DFT results

When a Si dangling bond (backed by two Si and one Ge, a centre of the Pb family) near the interface of SiO2 on pseudomorphic Si0.75Ge0.25(001) with the in-plane lattice constant of Si (0.9 Å into the Si0.75Ge0.25 from interface 1, total charge 0, reaction: Si-H + HCl → Si-Cl + H2) is calculated with r²SCAN+rVV10 (remark: one path at one site in one model; not checked against measurements), the energy of the initial state relative to the neutral passivated site alone and HCl in the gas is 0.23 eV, the energy of the transition state relative to the neutral passivated site alone and HCl in the gas is 1.09 eV, the energy of the final state relative to the neutral passivated site alone and HCl in the gas is -0.63 eV and the reaction energy from separated reactants to separated products is -0.79 eV.